With r2SCAN+rVV10, we obtain for a top Si atom (originally bonded to 4 O) carrying 4 CF3COO (the surface has 4 H on its O atoms) on a-SiO2 with free OH at 1.4 per nm² (1.45 nm² cell) (remark: a state is an ion pair, not a neutral adsorbed molecule; a state may be metastable; another Si also takes a fifth neighbour, which the equation doesn't show; crowded by its periodic images; one patch of a glass that a learned potential made; the site is in a strained three-membered ring; the surface is metastable, as it has a lower form) a residual coordination number of the Si atom to the surface of 0.